Simulation summary

We ran MS-PBEl on CuNiCa in Imma, no. 74 (remark: doubtful: it includes the strain energy of another functional's geometry) and found that its formation energy from the elements is -0.06 eV atom⁻¹.